## cubic UPt4Au(110) (space group F-43m), terminated by a half layer of Pt, with UPt2Au beneath
r2SCAN results
outer atoms move out from slab middle (Pt): -0.36 Å

## CaIrSn2 (space group Cmcm), (001) surface, ending in Sn over CaIr
r2SCAN results
outer atoms move out from slab middle (Sn): -0.11 Å

## orthorhombic SrPb(110) (space group Cmcm), Sr-terminated, with Pb beneath
r2SCAN results
outer atoms move out from slab middle (Sr): -0.35 Å

## Sm3MnGaS7 (space group P63), (10-10) surface, ending in half a plane of Mn over 2 S
r2SCAN results
outer atoms move out from slab middle (Mn): -0.37 Å